First-principles data

When Co8NiPt2 (Cm) is calculated with EAM (force field), the bulk modulus is 188 GPa. We ran rVV10 on Ga3AlSe4 (P3m1) and found that its bulk modulus is 31 GPa. We ran DFT (r2SCAN) on Cd3HgSSe3 (Amm2) and found that its bulk modulus is 53 GPa. When RhAsTe (Pca21) is calculated with PET-OMAD-S+D3(BJ) (machine-learned potential), the bulk modulus is 138 GPa. We ran SevenNet-l3i5 (machine-learned potential) on K2NaCuF6 (Fm-3m) (remark: not the ground state) and found that its bulk modulus is 46 GPa. We ran DFT (PBEsol) on Ta2W2C3Si (C2/m) and found that its bulk modulus is 206 GPa. We ran PET-MAD-S 1.6 (machine-learned potential) on CaAuZn2 (Cmcm) and found that its bulk modulus is 65 GPa. We ran DFT (PBEsol) on Au2Ag8Zn (C2/m) and found that its bulk modulus is 127 GPa. When Pd3Se4 (C2/m) is calculated with DFT (r2SCAN), the bulk modulus is 80 GPa. We ran MACE-MPA-0 (machine-learned potential) on Al3N2P (Cmc21) and found that its bulk modulus is 142 GPa. When La2AgAuGa4 (Amm2) is calculated with DFT (r2SCAN), the bulk modulus is 78 GPa. We ran hybrid DFT (HSE06) on CuIn2 (Fm-3m) and found that its bulk modulus is 60 GPa. When Cs2NaFeH6 (P-3m1) is calculated with PET-OMat-S (machine-learned potential), the bulk modulus is 14 GPa. We ran DFT (r2SCAN) on Sc4Mn4Pb3Si (I4mm) and found that its bulk modulus is 78 GPa. We ran DFT (r2SCAN) on CrMo2C2 (C2/m) and found that its bulk modulus is 258 GPa. When Cu2HgSiTe4 (Pmn21) is calculated with PET-MAD-S 1.6+D3(BJ) (machine-learned potential), the bulk modulus is 55 GPa.